Q: What does r2SCAN+rVV10 give for PbInBr₃ (space group P2₁/m)?
A: The electron effective mass me* along the b direction is 0.31 m_e, the me* (9° from [100]) is 0.80 m_e and the electron effective mass at 9° from the normal to the ab plane is 4.1 m_e.

Task: estimate the DFT (r2SCAN) result for ordered Ba₀.₅Sr₀.₅AgSF (space group P4mm).
Answer: effective mass of conduction electrons within the a–b plane 0.38 m_e and electron effective mass along the c axis 0.55 m_e

Q: What does r2SCAN+rVV10 give for C₄H₄N₂O₁₀V₄Zn (space group Cmcm)?
A: The electron effective mass me* along the b direction is 2.4 m_e and the electron effective mass along the c axis is 4.0 m_e.

Task: estimate the r2SCAN+U result for NaLiUBr₆ (space group P-31c).
Answer: effective mass of conduction electrons within the a–b plane 22 m_e